Calculated properties

* monoclinic BiTeS (C2/m): r²SCAN+rVV10 imaginary part of the dielectric constant due to interband transitions at 3 eV 21, imaginary part of the dielectric constant due to interband transitions at 5 eV 7.2